Simulation summary

CN₂Nb₆ (P312, #149), arsenic atom occupying a nitrogen lattice site (site 2 of 2), site fraction 1/6 | DFT (PBEsol) | density of states within about 0.4 eV of the Fermi level: 0.419 states/eV per atom
HfTi2Se (Cmcm), (010) surface, 14.6 Å film | HISS | computed band gap: 0.00 eV
Mg4STe3 (Pmm2), As substituting for S, 1 in 4 | DFT (r2SCAN) | substitution energy: 2.95 eV
Ni₂VZn (Cmmm, #65) | PET-OMat-S (machine-learned potential) | elastic constant C44: 107.9 GPa | Poisson's ratio (Hill average): 0.305 | longitudinal speed of sound in a polycrystal: 5.763 km/s | transverse speed of sound in a polycrystal: 3.054 km/s | elastic Debye temperature: 444.4 K
C₃N₂Ti₈ (C2/m, #12) | hybrid DFT (HSE06) | density of states within about 0.4 eV of the Fermi level: 0.347 states/eV per atom
FePd₅ (Cmmm, #65) | DFT (PBEsol) | volume: 14.2 Å³ per atom
Hf₂S₂SeTe (P1, #1) | r²SCAN+D3(BJ) | density of states within about 0.4 eV of the Fermi level: 0.140 states/eV per atom
(110)-oriented MoRh₂Zn surface (P4/mmm, #123), thickness t = 5.9 Å | DFT (PBEsol) | surface energy: 2.64 J/m²
Al₅In₃N₇P (P3m1, #156), neutral aluminum vacancy (site 5 of 5), 48-atom supercell | DFT (r2SCAN) | mean outward shift of the defect site's first shell of neighbours: -0.151 Å | largest shift of a host atom: 2.069 Å
(100)-oriented Ir₂Si surface (Pnma, #62), thickness t = 10.5 Å | r²SCAN+SOC (remark: doubtful: it includes the strain energy of another functional's geometry) | surface energy: 2.50 J/m²
InSe₄Sn₂ (I-42d, #122) | hybrid DFT (HSE06) | density of states within about 0.4 eV of the Fermi level: 0.236 states/eV per atom
Ga₄In₄SSe₇ (P1, #1), neutral sulfur-on-selenium antisite (site 1 of 7), 32-atom supercell, referenced to the pure elements | HSE06+D3(BJ) (remark: doubtful: it includes the strain energy of another functional's geometry) | formation energy: -0.10 eV
AsGa₇InSb₇ (R3m, #160) | hybrid DFT (HSE06) | computed gap between filled and empty levels: 0.171 eV
CsSb₂TlZn₂ (P-3m1, #164) | r²SCAN+SOC | computed smallest direct gap: 0.665 eV
PSSb₂Sc₄ (P2/m, #10), neutral scandium-on-antimony antisite (site 1 of 2), 32-atom supercell, referenced to the pure elements | hybrid DFT (HSE06) (remark: doubtful: it includes the strain energy of another functional's geometry) | formation energy: 4.54 eV
V2MoPd (P4/mmm), (110) surface, 8.7 Å film | hybrid DFT (HSE06) | work function: 4.40 eV
(100)-oriented SSiU surface (P4/nmm, #129), thickness t = 7.4 Å | DFT (PBEsol) | surface energy: 1.64 J/m²
SnZnS2 (Cm), sheet, 1 layer | r²SCAN+D3(BJ)-ATM+SOC | hole mass (harmonic mean over directions): 0.727 m_e
Ga4P3Sb (I-42m) | DFT-LDA | computed smallest direct gap: 0.794 eV
Fe4Co3, (001) film, about 10 Å thick ({100} on the underlying cubic axes) | PBEsol+DMFT | largest lasting moment of a d shell in the paramagnet: 2.748 μB | largest instantaneous moment of a d shell: 2.891 μB
CdSeTe₄Zn₄ (Cm, #8), mercury atom occupying a cadmium lattice site, site fraction 1/5 | hybrid DFT (HSE06) | substitution energy: 0.76 eV
BaBiO3 (R3), neutral Bi vacancy (site 1 of 2), 30-atom cell | DFT (PBEsol) | mean outward shift of the defect site's first shell of neighbours: 0.186 Å | largest shift of a host atom: 1.103 Å
(101)-oriented Al₅Co₄Pd surface (P4/mmm, #123), thickness t = 5.5 Å | hybrid DFT (HSE06) | computed band gap: 0.00 eV
(11-20)-oriented La₂RuSi surface (R3m, #160), thickness t = 10.4 Å | hybrid DFT (HSE06) (remark: doubtful: it includes the strain energy of another functional's geometry) | surface energy: 0.91 J/m²
MoSSe₇W₂Zr (Pm, #6) | r²SCAN+D3(BJ) | formation energy: -0.81 eV per atom
(10-11)-oriented Pd₂SnTi₂ surface (R-3m, #166), thickness t = 7.4 Å | DFT (r2SCAN) | work function: 3.84 eV
Cr₃Mn₄ (I4/mmm, #139) | MEAM (force field) | bulk modulus: 152 GPa
rocksalt AsIn, gold atom occupying an indium lattice site, site fraction 1/27 | DFT (PBEsol) (remark: doubtful) | substitution energy: 0.53 eV
Ti5V3C2N2 (Cm), (010) surface, 6.8 Å film | DFT (r2SCAN) | density of states within about 0.2 eV of the Fermi level: 0.605 states/eV per atom | spin polarisation near the Fermi level: 9.72 %
HfMgSc, (100) film, ~8 Å thick, outermost Mg replaced by In | hybrid DFT (HSE06) | work function: 3.29 eV
IrNi₄W (F-43m, #216) | DFT (r2SCAN) | volume: 11.6 Å³ per atom
B19′ PdTi | optB86b-vdW | density of states within about 0.2 eV of the Fermi level: 1.097 states/eV per atom | mean Fermi velocity: 2.849 10⁵ m/s